We ran DFT (PBEsol) on Ba2ZrHfO6 (P4/mmm) and found that its energy of formation is -3.44 eV per atom.
When HfZr<sub>3</sub>O<sub>8</sub> (hafnium zirconium oxide) (#38) is calculated with DFT (PBE) (remark: doubtful: it includes the strain energy of another functional's geometry), the energy of formation is -3.44 eV per atom.
When SiWO<sub>5</sub> (#6) is calculated with RPBE (remark: doubtful: it includes the strain energy of another functional's geometry), the energy of formation is -2.00 eV per atom.
When scandium tantalate (ScTaO<sub>4</sub>) (#115) is calculated with RPBE (remark: doubtful: it includes the strain energy of another functional's geometry), the energy of formation is -2.81 eV per atom.